DFT results

Ni<sub>3</sub>CoY<sub>4</sub> [Pmm2]
functional: r2SCAN
elastic stiffness C44: 30.8 GPa
elastic stiffness C55: 31.4 GPa
elastic stiffness C66: 27.7 GPa

FeMg<sub>2</sub>O<sub>3</sub> [Cm]
functional: r²SCAN+U
elastic stiffness C11: 299 GPa
elastic stiffness C12: 100 GPa
elastic stiffness C13: 94.6 GPa
elastic stiffness C22: 328 GPa
elastic stiffness C23: 93.1 GPa
elastic stiffness C33: 330 GPa

NiMn<sub>3</sub>Cr<sub>2</sub>P<sub>6</sub>O<sub>24</sub> [P1]
functional: r²SCAN+U
elastic stiffness C11: 221 GPa
elastic stiffness C12: 113 GPa
elastic stiffness C13: 111 GPa
elastic stiffness C22: 236 GPa
elastic stiffness C23: 122 GPa
elastic stiffness C33: 233 GPa

Ti5Si [R32]
functional: r2SCAN
elastic stiffness C11: 180 GPa
elastic stiffness C12: 102 GPa
elastic stiffness C13: 88.1 GPa
elastic stiffness C33: 248 GPa
elastic stiffness C44: 76.5 GPa
elastic stiffness C14: 26.9 GPa

Zn<sub>5</sub>IrTi<sub>6</sub> [Cmmm]
functional: r2SCAN
elastic stiffness C44: 96.4 GPa
elastic stiffness C55: 101 GPa
elastic stiffness C66: 14.3 GPa

Ba<sub>2</sub>GeN<sub>2</sub> [Cmce]
functional: r2SCAN
elastic stiffness C44: 20.2 GPa
elastic stiffness C55: 11.5 GPa
elastic stiffness C66: 19.9 GPa

V<sub>2</sub>CaF<sub>12</sub> [P-1]
functional: r²SCAN+rVV10
elastic stiffness C11: 27.7 GPa
elastic stiffness C12: 5.9 GPa
elastic stiffness C13: 11.4 GPa
elastic stiffness C22: 35.3 GPa
elastic stiffness C23: 17.5 GPa
elastic stiffness C33: 34.1 GPa

AlIr<sub>2</sub>HfSr [I-4m2]
functional: r2SCAN
elastic stiffness C11: 163 GPa
elastic stiffness C12: 96.5 GPa
elastic stiffness C13: 102 GPa
elastic stiffness C33: 188 GPa
elastic stiffness C44: 36.7 GPa
elastic stiffness C66: 64.5 GPa

MnMgY<sub>2</sub>O<sub>6</sub> [C2/m]
functional: r²SCAN+U
elastic stiffness C44: 88.4 GPa
elastic stiffness C55: 98.8 GPa
elastic stiffness C66: 34.7 GPa
elastic stiffness C15: -22.5 GPa
elastic stiffness C25: -23.3 GPa
elastic stiffness C35: -39.3 GPa

Ca<sub>2</sub>GeO<sub>4</sub> [Fddd]
functional: r2SCAN
elastic stiffness C44: 21.3 GPa
elastic stiffness C55: 47.5 GPa
elastic stiffness C66: 41.6 GPa

Al<sub>2</sub>GaScO<sub>6</sub> [C2/c]
functional: r2SCAN
elastic stiffness C11: 275 GPa
elastic stiffness C12: 106 GPa
elastic stiffness C13: 133 GPa
elastic stiffness C22: 275 GPa
elastic stiffness C23: 141 GPa
elastic stiffness C33: 359 GPa

NiCeP [P6<sub>3</sub>/mmc]
functional: r2SCAN
elastic stiffness C11: 201 GPa
elastic stiffness C12: 71.5 GPa
elastic stiffness C13: 62.1 GPa
elastic stiffness C33: 173 GPa
elastic stiffness C44: 63.6 GPa